Computed values

Calculations on rhombohedral ordered CdS0.2Se0.8(11-20) [R3m] (4.3 Å thin film) with RPBE yield an IP of 5.77 eV.
With LDA, we obtain for a nanosheet of rhombohedral SnBiSbTe4 [R3m] (1-layer slab) a theoretical Eg of 0.65 eV.
With PET-MAD-S 1.6 (machine-learned potential), we obtain for Ge on the Al site in tetragonal RuAl [P4/mmm] ((001)-oriented, in-plane biaxial strain of -2.4%, 1 of 16 sites doped) a substitution energy E_sub of 0.63 eV.
Calculations on the (100) surface of C54 TiGe2 [Fddd] (3.8 Å film) with MACE-MPA-0 (machine-learned potential) yield a surface energy of 1.36 J m-2.
With LDA, we obtain for tetragonal Zr2Ir(101) [I4/mcm] (6.4 Å thin film) (remark: doubtful: it includes the strain energy of another functional's geometry) a surface energy of 2.08 J m-2.
With r2SCANh, we obtain for N on the O site (site 2 of 3) in orthorhombic Ta2O5 [Pmmn] (N doping level: 5%) (remark: doubtful) a theoretical maximum gap around the Fermi energy of 0.879 eV. When undoped Ta2O5 (phase not stated) is measured, the band gap is 4.2 eV (300 K).
Calculations on S on the I site in tetragonal CsKHI [P4mm] (substituted fraction x = 1/8) with LDA yield a net spin magnetization integrated over the cell of 1 μB and a max. atomic spin moment ms of 0.106 μB.
With r2SCAN+D3(BJ), we obtain for a sheet of PbHgTe2 [P3m1] (1 layer) a cleaving energy of 0.27 J m-2.
Calculations on orthorhombic ordered Sc0.8In0.2N(010) [Immm] (4.6 Å thin film) with PBE yield an IP of 3.87 eV.
With PBEsol, we obtain for a neutral O vacancy (next to 1 Ru and 2 W) in tetragonal WRuO4 [P-42_1m] (cell size N_atoms = 24) a DOS near EF (about ±0.4 eV) of 0.284 states/eV per atom.
With r2SCAN, we obtain for the (010) surface of CoNiB2 [Amm2] (5.7 Å film) (remark: doubtful: it includes the strain energy of another functional's geometry) a surface energy of 2.98 J m-2.
Calculations on trigonal ordered Sn0.25Si0.75(11-20) [P3m1] (H-capped slab of thickness 4.0 Å) with MACE-MPA-0 (machine-learned potential) yield an excess energy per unit surface area vs. the bulk and free H2 molecules of 0.044 J m-2.
With SCAN, we obtain for the (11-20) surface of Mg2AsI [P3m1] (6.2 Å film) (remark: doubtful: it includes the strain energy of another functional's geometry) a surface energy of 0.59 J m-2.
With PBEsol, we obtain for neutral interstitial Mn in rhombohedral MnZrO3 [R-3] (relative to the pure elements, supercell of 40 atoms) (remark: doubtful) a formation energy of 4.25 eV.
With PBEsol, we obtain for cubic ordered GeTe0.75S0.25 [Pm-3m] a volume of 24.1 Å^3/atom.
Calculations on the (11-20) surface of ZnHgSTe [R3m] (6.5 Å film) with PBE+D3 yield a theoretical Eg of 1.44 eV.
With HSE06@PBE, we obtain for t-HfO2(100) (8.8 Å thin film) an IP of 6.25 eV.
With PBEsol, we obtain for neutral interstitial N in hexagonal GaN (cell size N_atoms = 36) a net spin magnetization integrated over the cell of 1 μB and a max. atomic spin moment ms of 0.374 μB.
With r2SCAN, we obtain for Cl on the S site (next to 3 Re) in rhombohedral MoRe3S4Te4 [R3m] (substituted fraction x = 1/8) a substitution energy E_sub of 1.36 eV.
Calculations on N on the C site (site 1 of 5) in triclinic Hf3Ta3BC5 [P1] (substituted fraction x = 1/15) with PBEsol yield an a-axis length of 3.203 Å, a cell parameter along the b axis of 6.426 Å, a c of 7.169 Å, an average nearest-neighbor distance at the 6-coordinate dopant site of 2.272 Å and a volume change per atom of -0.233 %.
With PBEsol, we obtain for monoclinic Ni2Cu5(100) [C2/m] (4.1 Å thin film) a WF of 4.60 eV.
Calculations on trigonal Ge3SSeTe(11-20) [P3m1] (7.9 Å thin film) with PBEsol yield a surface energy of 0.27 J m-2.
With PBE, we obtain for the (11-20) surface of AlBAs2 [R3m] (5.5 Å film) an IP of 4.26 eV.
Calculations on orthorhombic HfTaMoNb2C5 [Imm2] with PW91 yield a DOS near EF (about ±0.4 eV) of 0.383 states/eV per atom.